DFT results

a free-standing Hf0.5Zr0.5O2 slab (parent phase: tetragonal P42/nmc, orientation: (001), cation layers: 4) (indexed on a 3.6 × 3.6 × 5.2 Å cell, Hf and Zr in alternate planes, with 2 × (O replaced by 2 F) on each face per 26 Å² cell) was studied in PBEsol on r2SCAN+rVV10 geometries (remark: not checked against measurements; the film left that phase as it relaxed, and what it became depends on the search), where its surface excess energy per unit area, averaged over the top and bottom surfaces and referenced to the crystal and free HF and H2O at 0 K equals -1.202 J/m², its energy with respect to the bulk monoclinic (P21/c) phase and isolated HF and H2O molecules at 0 K equals -374.3 meV per cation, its reaction energy relative to the bare film per O replaced by 2 F, consuming HF and releasing H2O (negative if favorable) equals -2.065 eV and its vacuum-level difference ΔE_vac between the two sides (absolute value) equals 0.00 eV.
Within r2SCAN on r2SCAN+rVV10 geometries, a Pca2_1 ZrO2 (011) slab in vacuum (12 cation layers) (polar axis c, bare, faces named by its polarization as cut) (remark: not checked against measurements; the film left that phase as it relaxed, and what it became depends on the search) is found to have a surface excess energy per unit area relative to the parent crystal, averaged over both sides of 1.377 J/m², a relative energy ΔE referenced to monoclinic P21/c bulk of 321.0 meV per cation and an E_vac(P+ face) − E_vac(P− face) of -0.01 eV.
Within LDA on r2SCAN+rVV10 geometries, a Pca2_1 HfO2 (101) slab in vacuum (3 cation layers) (polar axis c, bare, faces named by its polarization as cut) (remark: not checked against measurements; the film left that phase as it relaxed, and what it became depends on the search) is found to have a surface excess energy per unit area relative to the parent crystal, averaged over both sides of 1.890 J/m², a relative energy ΔE referenced to monoclinic P21/c bulk of 1479.4 meV per cation and an E_vac(P+ face) − E_vac(P− face) of 0.00 eV.